Relaxed structures from a DFT study of these cases:
- interstitial C in ZrAl (Cmcm)
- interstitial C next to a vacancy of Zr in ZrAl (Cmcm)
- off-center C on Al's site in ZrAl (Cmcm)
- interstitial C next to a vacancy of Al in ZrAl (Cmcm)

They can include metastable forms and reference structures, such as a clean host or a free molecule. Learned potentials proposed many of the starting structures, and made any amorphous part.

A periodic cell (Al96CZr95), relaxed in r2SCAN:
192
Lattice="0 0 -17.0987 10.111 -10.9044 -8.5494 -10.111 -10.9044 8.5494" pbc="T T T"
Zr 6.713 -12.654 -22.442
Al 8.38 -10.145 -22.442
Zr 5.059 -14.617 -20.307
Al 5.048 -11.674 -20.3
Al 8.397 -11.685 -20.319
Zr 6.734 -9.161 -20.294
Zr 1.675 -18.095 -18.173
Al 3.37 -15.567 -18.185
Zr 3.37 -12.637 -18.164
Zr 6.736 -12.645 -18.167
Al 1.697 -10.126 -18.163
Al 5.044 -10.126 -18.163
Al 8.446 -10.137 -18.179
Zr 1.684 -7.18 -18.164
Zr 5.057 -7.18 -18.164
Al 3.37 -4.674 -18.172
Al 3.37 -17.073 -16.065
Zr 1.681 -3.725 -16.056
Zr 0.011 -20.115 -16.012
Al -0.002 -17.153 -16.028
Zr 1.678 -14.612 -16.041
Zr 5.063 -14.612 -16.041
Al 1.68 -11.678 -16.028
Al 5.06 -11.678 -16.028
Al 8.443 -11.687 -16.045
Zr -0.008 -9.168 -16.045
Zr 3.37 -9.168 -16.014
Zr 6.749 -9.168 -16.045
Al 0.005 -6.224 -16.028
Al 3.37 -6.221 -16.029
Zr -1.698 -18.108 -13.893
Zr 1.739 -18.118 -13.893
Al -3.372 -15.59 -13.893
Al 0.021 -15.601 -13.893
Al 3.37 -15.584 -13.893
Zr -3.348 -12.656 -13.893
Zr -0.011 -12.649 -13.893
Zr 3.37 -12.636 -13.893
Zr 6.752 -12.649 -13.893
Al -1.669 -10.139 -13.893
Al 1.661 -10.133 -13.893
Al 5.08 -10.133 -13.893
Al 8.409 -10.139 -13.893
Zr -1.68 -7.188 -13.893
Zr 1.69 -7.201 -13.893
Zr 5.051 -7.201 -13.893
Al -3.374 -4.683 -13.893
Al 0.037 -4.664 -13.893
Al 3.37 -4.677 -13.893
Zr 0.015 -1.705 -13.893
Zr 0.011 -20.115 -11.773
Al -0.002 -17.153 -11.758
Al -3.367 -17.131 -11.756
Zr -5.049 -14.621 -11.757
Zr -1.679 -14.624 -11.766
Al -5.007 -11.678 -11.77
Al 1.68 -11.678 -11.757
Al 5.06 -11.678 -11.757
Zr -3.355 -9.156 -11.772
Zr 3.37 -9.168 -11.772
Al -3.361 -6.223 -11.758
Al 0.005 -6.224 -11.758
Al 3.37 -6.221 -11.757
Zr -1.67 -3.712 -11.77
Al 3.37 -17.073 -11.721
Zr 1.678 -14.612 -11.744
Zr 5.063 -14.612 -11.744
Al -1.702 -11.687 -11.74
Al 8.443 -11.687 -11.74
Zr -0.008 -9.168 -11.74
Zr 6.749 -9.168 -11.74
Zr 1.681 -3.725 -11.73
Zr -6.741 -12.635 -9.71
Zr 0.027 -1.737 -9.671
Zr -1.688 -18.101 -9.617
Zr 1.675 -18.095 -9.612
Al -3.35 -15.582 -9.623
Al -0.014 -15.587 -9.616
Al 3.37 -15.567 -9.6
Zr -3.397 -12.641 -9.565
Zr 0.005 -12.645 -9.619
Zr 3.37 -12.637 -9.622
Zr 6.736 -12.645 -9.619
Al -8.47 -10.151 -9.627
Al -5.012 -10.151 -9.627
Al -1.705 -10.137 -9.607
Al 1.697 -10.126 -9.622
Al 5.044 -10.126 -9.622
Al 8.446 -10.137 -9.607
Zr -5.045 -7.191 -9.624
Zr -1.682 -7.197 -9.619
Zr 1.684 -7.18 -9.622
Zr 5.057 -7.18 -9.622
Al -3.356 -4.683 -9.621
Al -0.02 -4.678 -9.613
Al 3.37 -4.674 -9.613
Zr -6.741 -9.116 -7.584
Zr -0.015 -20.06 -7.464
Al -3.375 -17.128 -7.478
Al -0.009 -17.128 -7.478
Al 3.37 -17.138 -7.478
Zr -5.051 -14.629 -7.506
Zr -1.7 -14.617 -7.466
Zr 1.682 -14.617 -7.478
Zr 5.059 -14.617 -7.478
Al -1.656 -11.685 -7.466
Al 1.693 -11.674 -7.485
Al 5.048 -11.674 -7.485
Al 8.397 -11.685 -7.466
Zr -3.382 -9.21 -7.463
Zr 0.007 -9.161 -7.492
Zr 3.37 -9.165 -7.475
Zr 6.734 -9.161 -7.492
Al -3.369 -6.248 -7.479
Al -0.004 -6.226 -7.48
Al 3.37 -6.226 -7.481
Zr -1.692 -3.72 -7.471
Zr 1.679 -3.717 -7.479
Al -8.243 -11.713 -7.443
Al -5.239 -11.713 -7.443
Zr -1.69 -18.093 -5.343
Zr 1.681 -18.093 -5.343
Al -3.408 -15.569 -5.343
Al 0.004 -15.588 -5.343
Al 3.37 -15.583 -5.343
Zr 0.028 -12.654 -5.343
Zr -3.385 -12.609 -5.343
Zr 3.37 -12.639 -5.343
Al -8.363 -10.114 -5.343
Al -5.118 -10.114 -5.343
Al -1.64 -10.145 -5.343
Al 1.683 -10.128 -5.343
Al 5.058 -10.128 -5.343
C -6.741 -8.863 -5.343
Zr -5.109 -7.214 -5.343
Zr -1.672 -7.203 -5.343
Zr 1.682 -7.187 -5.343
Zr 5.059 -7.187 -5.343
Al -3.392 -4.696 -5.343
Al 0.002 -4.685 -5.343
Al 3.37 -4.672 -5.343
Zr -0.022 -1.751 -5.343
Zr -0.015 -20.06 -3.222
Al -3.375 -17.128 -3.208
Al -0.009 -17.128 -3.209
Al 3.37 -17.138 -3.209
Zr -5.051 -14.629 -3.18
Zr -1.7 -14.617 -3.221
Zr 1.682 -14.617 -3.209
Al -8.243 -11.713 -3.244
Al -5.239 -11.713 -3.244
Al -1.656 -11.685 -3.221
Al 1.693 -11.674 -3.201
Zr -3.382 -9.21 -3.224
Zr 0.007 -9.161 -3.195
Zr 3.37 -9.165 -3.212
Al -3.369 -6.248 -3.208
Al -0.004 -6.226 -3.207
Al 3.37 -6.226 -3.206
Zr -1.692 -3.72 -3.216
Zr 1.679 -3.717 -3.208
Zr -6.741 -9.116 -3.103
Zr -1.688 -18.101 -1.07
Al -3.35 -15.582 -1.064
Al -0.014 -15.587 -1.071
Zr -3.397 -12.641 -1.122
Zr 0.005 -12.645 -1.068
Al -8.47 -10.151 -1.06
Al -5.012 -10.151 -1.06
Al -1.705 -10.137 -1.08
Zr -5.045 -7.191 -1.063
Zr -1.682 -7.197 -1.068
Al -3.356 -4.683 -1.066
Al -0.02 -4.678 -1.074
Zr -6.741 -12.635 -0.976
Zr 0.027 -1.737 -1.015
Al -3.367 -17.131 1.069
Zr -5.049 -14.621 1.07
Zr -1.679 -14.624 1.079
Al -8.474 -11.678 1.084
Al -5.007 -11.678 1.084
Al -1.702 -11.687 1.053
Zr -6.741 -9.186 1.052
Zr -3.355 -9.156 1.085
Al -3.361 -6.223 1.071
Zr -1.67 -3.712 1.084
Zr -6.741 -12.628 3.206
Al -8.427 -10.126 3.206
Al -5.055 -10.126 3.206
Zr -5.051 -7.188 3.206
Al -8.474 -11.678 5.328
Zr -6.741 -9.186 5.36

A periodic cell (Al95CZr96), relaxed in r2SCAN:
192
Lattice="0 0 -17.0987 10.111 -10.9044 -8.5494 -10.111 -10.9044 8.5494" pbc="T T T"
Zr 6.725 -12.649 -22.442
Al 8.425 -10.135 -22.442
Zr 5.046 -14.614 -20.296
Al 5.055 -11.676 -20.303
Al 8.408 -11.683 -20.3
Zr 6.738 -9.165 -20.305
Zr 1.69 -18.095 -18.167
Al 3.365 -15.582 -18.163
Zr 3.37 -12.644 -18.167
Zr 6.736 -12.642 -18.16
Al 1.682 -10.126 -18.166
Al 5.054 -10.135 -18.165
Al 8.424 -10.129 -18.165
Zr 1.696 -7.186 -18.18
Zr 5.068 -7.211 -18.191
Al 3.431 -4.695 -18.177
Zr -0.002 -20.069 -16.032
Al 0.002 -17.129 -16.032
Al 3.368 -17.13 -16.027
Zr 1.685 -14.614 -16.022
Zr 5.053 -14.618 -16.027
Al 1.684 -11.671 -16.032
Al 5.048 -11.675 -16.027
Al 8.42 -11.679 -16.027
Zr 0.006 -9.153 -16.021
Zr 3.368 -9.156 -16.029
Zr 6.739 -9.166 -16.026
Al 0.02 -6.217 -16.028
Al 3.42 -6.216 -16.033
Zr 1.728 -3.758 -16.046
Zr -1.676 -18.099 -13.893
Zr 1.681 -18.098 -13.893
Al -3.341 -15.582 -13.893
Al -0.01 -15.578 -13.893
Al 3.371 -15.584 -13.893
Zr -3.368 -12.641 -13.893
Zr 0.001 -12.634 -13.893
Zr 3.364 -12.64 -13.893
Zr 6.735 -12.643 -13.893
Al -1.688 -10.121 -13.893
Al 1.69 -10.116 -13.893
Al 5.048 -10.121 -13.893
Al 8.426 -10.136 -13.893
Zr -1.676 -7.168 -13.893
Zr 1.734 -7.155 -13.893
Zr 5.054 -7.168 -13.893
Al -3.409 -4.683 -13.893
Al 0.001 -4.612 -13.893
C 1.67 -3.339 -13.893
Zr 0.006 -1.738 -13.893
Zr -0.002 -20.069 -11.754
Al -3.355 -17.128 -11.759
Al 0.002 -17.129 -11.753
Al 3.368 -17.13 -11.759
Zr -5.047 -14.618 -11.779
Zr 1.685 -14.614 -11.763
Zr 5.053 -14.618 -11.758
Al -5.051 -11.679 -11.755
Al -1.688 -11.674 -11.752
Al 1.684 -11.671 -11.754
Al 5.048 -11.675 -11.759
Al 8.42 -11.679 -11.758
Zr -3.373 -9.163 -11.756
Zr 0.006 -9.153 -11.764
Zr 3.368 -9.156 -11.756
Zr 6.739 -9.166 -11.759
Al -3.384 -6.225 -11.758
Al 0.02 -6.217 -11.758
Al 3.42 -6.216 -11.752
Zr -1.681 -14.617 -11.738
Zr 1.728 -3.758 -11.74
Zr -1.71 -3.716 -11.744
Zr -1.684 -18.089 -9.613
Zr 1.69 -18.095 -9.619
Al -3.397 -15.585 -9.616
Al 0.018 -15.582 -9.617
Al 3.365 -15.582 -9.622
Zr -6.735 -12.656 -9.622
Zr -3.377 -12.647 -9.607
Zr -0.003 -12.641 -9.612
Zr 3.37 -12.644 -9.618
Zr 6.736 -12.642 -9.626
Al -8.426 -10.125 -9.63
Al -5.061 -10.138 -9.617
Al -1.686 -10.126 -9.616
Al 1.682 -10.126 -9.619
Al 5.054 -10.135 -9.621
Al 8.424 -10.129 -9.621
Zr -5.061 -7.195 -9.614
Zr -1.683 -7.185 -9.631
Zr 1.696 -7.186 -9.605
Zr 5.068 -7.211 -9.594
Al -3.378 -4.681 -9.613
Al -0.015 -4.678 -9.619
Al 3.431 -4.695 -9.608
Zr -0.01 -1.737 -9.615
Zr 0 -20.073 -7.476
Al -3.379 -17.135 -7.478
Al 0.008 -17.129 -7.481
Al 3.372 -17.131 -7.482
Zr -5.052 -14.638 -7.454
Zr -1.687 -14.618 -7.508
Zr 1.696 -14.617 -7.471
Zr 5.046 -14.614 -7.49
Al -5.08 -11.695 -7.479
Al -1.691 -11.681 -7.471
Al 1.69 -11.677 -7.483
Al 5.055 -11.676 -7.482
Al 8.408 -11.683 -7.485
Al -8.425 -11.648 -7.513
Zr -6.743 -9.16 -7.485
Zr -3.381 -9.175 -7.478
Zr -0.002 -9.17 -7.476
Zr 3.372 -9.167 -7.485
Zr 6.738 -9.165 -7.48
Al -3.368 -6.232 -7.482
Al -0.006 -6.229 -7.481
Al 3.377 -6.231 -7.47
Zr -1.685 -3.715 -7.478
Zr 1.69 -3.723 -7.498
Zr -1.671 -18.107 -5.343
Zr 1.688 -18.093 -5.343
Al -3.304 -15.591 -5.343
Al -0.01 -15.578 -5.343
Al 3.383 -15.585 -5.343
Zr -6.798 -12.695 -5.343
Zr -3.41 -12.674 -5.343
Zr 0.016 -12.639 -5.343
Zr 3.372 -12.64 -5.343
Al -8.423 -10.147 -5.343
Al -5.081 -10.144 -5.343
Al -1.695 -10.137 -5.343
Al 1.693 -10.129 -5.343
Al 5.05 -10.129 -5.343
Zr -5.055 -7.194 -5.343
Zr -1.689 -7.194 -5.343
Zr 1.68 -7.194 -5.343
Zr 5.069 -7.187 -5.343
Al -3.372 -4.681 -5.343
Al 0.01 -4.678 -5.343
Al 3.357 -4.68 -5.343
Zr 0 -1.74 -5.343
Zr 0 -20.073 -3.211
Al -3.379 -17.135 -3.209
Al 0.008 -17.129 -3.206
Al 3.372 -17.131 -3.204
Zr -5.052 -14.638 -3.232
Zr -1.687 -14.618 -3.179
Zr 1.696 -14.617 -3.216
Al -5.08 -11.695 -3.208
Al -1.691 -11.681 -3.215
Al 1.69 -11.677 -3.204
Al -8.425 -11.648 -3.174
Zr -6.743 -9.16 -3.201
Zr -3.381 -9.175 -3.209
Zr -0.002 -9.17 -3.211
Zr 3.372 -9.167 -3.202
Al -3.368 -6.232 -3.205
Al -0.006 -6.229 -3.206
Al 3.377 -6.231 -3.217
Zr -1.685 -3.715 -3.209
Zr 1.69 -3.723 -3.189
Zr -1.684 -18.089 -1.074
Al -3.397 -15.585 -1.071
Al 0.018 -15.582 -1.069
Zr -6.735 -12.656 -1.065
Zr -3.377 -12.647 -1.08
Zr -0.003 -12.641 -1.075
Al -8.426 -10.125 -1.057
Al -5.061 -10.138 -1.07
Al -1.686 -10.126 -1.07
Zr -5.061 -7.195 -1.073
Zr -1.683 -7.185 -1.056
Al -3.378 -4.681 -1.073
Al -0.015 -4.678 -1.068
Zr -0.01 -1.737 -1.072
Al -3.355 -17.128 1.073
Zr -5.047 -14.618 1.092
Zr -1.681 -14.617 1.051
Al -8.424 -11.685 1.069
Al -5.051 -11.679 1.068
Al -1.688 -11.674 1.065
Zr -6.737 -9.167 1.073
Zr -3.373 -9.163 1.069
Al -3.384 -6.225 1.071
Zr -1.71 -3.716 1.058
Zr -6.736 -12.645 3.206
Al -8.423 -10.134 3.206
Al -5.053 -10.135 3.206
Zr -5.062 -7.201 3.206
Al -8.424 -11.685 5.343
Zr -6.737 -9.167 5.339
